Nb2ZrSi2C5 (P3m1), P3m1 configuration, 30% heteroatomic pairs / PET-OMat-S (machine-learned potential) / single-crystal elastic constant C44 22.26 GPa / maximum zone-centre vibrational frequency of the computational cell 837.2 cm-1 / total energy with respect to the P3m1 configuration with 20% unlike-atom pairs 18.10 meV/atom / Poisson's ratio (Voigt–Reuss–Hill average) 0.365 / aggregate compressional wave velocity VP 6.971 km/s / aggregate shear-wave velocity VS 3.211 km/s
BaRhIrSn2 (I-4m2) / PET-OMAD-S (machine-learned potential) / single-crystal elastic constant C44 39.02 GPa / Poisson's ratio (Voigt–Reuss–Hill average) 0.301 / aggregate compressional wave velocity VP 3.585 km/s / aggregate shear-wave velocity VS 1.914 km/s / Debye temperature (elastic) 223.0 K
Nb3C2 (P4/mbm) / PET-MAD-S 1.6 (machine-learned potential) / single-crystal elastic constant C44 80.82 GPa / Poisson's ratio (Voigt–Reuss–Hill average) 0.329 / aggregate compressional wave velocity VP 6.478 km/s / aggregate shear-wave velocity VS 3.274 km/s / Debye temperature (elastic) 475.1 K
Sc3ZrIr2Rh2 (P4mm) / PET-OMAD-S (machine-learned potential) / single-crystal elastic constant C44 67.16 GPa / Poisson's ratio (Voigt–Reuss–Hill average) 0.382
Cu3Au-type Ir3Zr, under 2 GPa pressure / GGA-PBEsol / single-crystal elastic constant C44 226.1 GPa / Poisson's ratio (Voigt–Reuss–Hill average) 0.268 / aggregate compressional wave velocity VP 5.415 km/s / aggregate shear-wave velocity VS 3.050 km/s / Debye temperature (elastic) 408.5 K
AlPt2Cd (P4/mmm) / SevenNet-l3i5 (machine-learned potential) / single-crystal elastic constant C44 28.40 GPa / Poisson's ratio (Voigt–Reuss–Hill average) 0.412 / aggregate compressional wave velocity VP 3.973 km/s / aggregate shear-wave velocity VS 1.535 km/s / Debye temperature (elastic) 205.3 K
ZnSiO3 (R-3c) / MACE-MPA-0 (machine-learned potential) / single-crystal elastic constant C44 110.3 GPa / Poisson's ratio (Voigt–Reuss–Hill average) 0.262 / aggregate compressional wave velocity VP 8.642 km/s / aggregate shear-wave velocity VS 4.911 km/s / Debye temperature (elastic) 790.3 K
Tl6PtSr (P4/mmm) / MACE-MPA-0 (machine-learned potential) (remark: doubtful: it relaxed to a cell whose proportions differ from the given one's by over 8%) / single-crystal elastic constant C44 3.11 GPa / Poisson's ratio (Voigt–Reuss–Hill average) 0.411
Hf4NiGaN2 (P-6m2) / PET-OMat-S (machine-learned potential) / single-crystal elastic constant C44 94.25 GPa / Poisson's ratio (Voigt–Reuss–Hill average) 0.276 / aggregate compressional wave velocity VP 4.793 km/s / aggregate shear-wave velocity VS 2.666 km/s / Debye temperature (elastic) 358.6 K
ZrHfCSi (R3m) / SevenNet-l3i5 (machine-learned potential) / single-crystal elastic constant C44 90.14 GPa / Poisson's ratio (Voigt–Reuss–Hill average) 0.284 / aggregate compressional wave velocity VP 5.764 km/s / aggregate shear-wave velocity VS 3.167 km/s / Debye temperature (elastic) 416.9 K
Tl3Pd4 (R-3) / PET-OMAD-S (machine-learned potential) / single-crystal elastic constant C44 19.21 GPa / Poisson's ratio (Voigt–Reuss–Hill average) 0.395 / aggregate compressional wave velocity VP 3.333 km/s / aggregate shear-wave velocity VS 1.391 km/s / Debye temperature (elastic) 178.4 K
Zn3Be3SeTe5 (P3m1) / MACE-MPA-0 (machine-learned potential) / single-crystal elastic constant C44 21.06 GPa / Poisson's ratio (Voigt–Reuss–Hill average) 0.294 / aggregate compressional wave velocity VP 4.213 km/s / aggregate shear-wave velocity VS 2.276 km/s / Debye temperature (elastic) 257.3 K
AlMoO2 (R-3m) / PET-MAD-S 1.6 (machine-learned potential) / single-crystal elastic constant C44 119.8 GPa / Poisson's ratio (Voigt–Reuss–Hill average) 0.299 / aggregate compressional wave velocity VP 8.206 km/s / aggregate shear-wave velocity VS 4.393 km/s / Debye temperature (elastic) 654.3 K
Al7Ni (I4/mmm) / GGA-PBEsol / single-crystal elastic constant C44 64.40 GPa / Poisson's ratio (Voigt–Reuss–Hill average) 0.269 / aggregate compressional wave velocity VP 7.103 km/s / aggregate shear-wave velocity VS 3.992 km/s / Debye temperature (elastic) 536.8 K
Ga2TiMg (P4/mmm) / PET-MAD-S 1.6 (machine-learned potential) / single-crystal elastic constant C44 32.69 GPa / Poisson's ratio (Voigt–Reuss–Hill average) 0.287 / aggregate compressional wave velocity VP 4.978 km/s / aggregate shear-wave velocity VS 2.723 km/s / Debye temperature (elastic) 356.2 K
Au2Pd3Sr (P6/mmm) / PET-OMat-S (machine-learned potential) / single-crystal elastic constant C44 41.47 GPa / Poisson's ratio (Voigt–Reuss–Hill average) 0.316 / aggregate compressional wave velocity VP 3.755 km/s / aggregate shear-wave velocity VS 1.946 km/s / Debye temperature (elastic) 238.3 K